Computed values

With PBEsol, we obtain for the band of the O-H stretch of hydrogen-bonded OH bonded to Si (the higher in wavenumber of 2 such; 2 modes per cell) at the reacting site before the step O-H* + (O)2Hf(C5H5)(NMe2)* → (O)3Hf(C5H5)* + HNMe2 (earlier: HfCp(NMe2)3 binds at O-H and loses NMe2 as HNMe2, then the grafted group loses NMe2 as HNMe2 to another O-H) on a-SiO2 (4.1 OH/nm²) (cell area 1.5 nm²) (remark: not checked against measurements; one small patch, and a learned potential made the glass; rough, from few k-points) an integrated IR absorption intensity per cell, summed over both in-plane polarisations of 2400 km/mol.